DFT results

Calculations on a selenium vacancy (VSe) in tetragonal AgCuGa2Se4 in I-4 with DD-RSH-CAM yield a (0/+2) charge transition level above the VBM of 0.63 eV, a (0/+2) charge transition level below the CBM of 1.18 eV, a (-1/0) charge transition level above the VBM of 1.61 eV and a (-1/0) charge transition level below the CBM of 0.21 eV. Calculations on interstitial H in PdGeO4 in C2/m with r²SCAN+rVV10 with HSE06 band edges (remark: further charges may be stable) yield a (0/+1) charge transition level above the VBM of 2.15 eV and a (0/+1) charge transition level below the CBM of 0.96 eV. With r²SCAN with HSE06 band edges, we obtain for a zinc vacancy (VZn) in monoclinic Cu2ZnIn2S5 in Cm (remark: further charges may be stable) a (-2/-1) charge transition level above the VBM of 0.91 eV and a (-2/-1) charge transition level below the CBM of 0.25 eV. With DD-RSH-CAM, we obtain for a fluorine vacancy (VF) in monoclinic ErMoO4F in P21/c (remark: further charges may be stable; 4f levels left out) a (0/+1) charge transition level above the VBM of 5.62 eV and a (0/+1) charge transition level below the CBM of 1.35 eV. With HSE06, we obtain for a nickel atom occupying a tungsten lattice site (NiW) in orthorhombic La2WO6 in Pmn21 a (+1/+2) charge transition level above the VBM of 1.12 eV, a (+1/+2) charge transition level below the CBM of 3.22 eV, a (-4/-3) charge transition level above the VBM of 2.83 eV and a (-4/-3) charge transition level below the CBM of 1.51 eV. With r²SCAN with HSE06 band edges, we obtain for a sulfur atom occupying an oxygen lattice site (SO) in monoclinic Au2(Se2O5)(SeO3)2 in C2/c (Wyck. 8f, x/a = 0.1, y/b = 0.01, z/c = 0.5) a (0/+2) charge transition level above the VBM of 1.25 eV and a (0/+2) charge transition level below the CBM of 1.73 eV. Calculations on a native aluminum interstitial (Al_i) in B1 aluminum nitride with DD-RSH-CAM (remark: further charges may be stable) yield a (+2/+3) charge transition level above the VBM of 3.39 eV, a (+2/+3) charge transition level below the CBM of 3.39 eV, a (+1/+2) charge transition level above the VBM of 4.27 eV, a (+1/+2) charge transition level below the CBM of 2.51 eV, a (-1/+1) charge transition level above the VBM of 5.42 eV and a (-1/+1) charge transition level below the CBM of 1.36 eV. Calculations on the carbon–hafnium complex (CSi–HfSi) in beta-silicon nitride in P63/m with PBE0 yield a (0/+1) charge transition level above the VBM of 1.09 eV, a (-1/0) charge transition level above the VBM of 3.89 eV, a (-2/-1) charge transition level above the VBM of 4.29 eV and a (-3/-2) charge transition level above the VBM of 5.08 eV.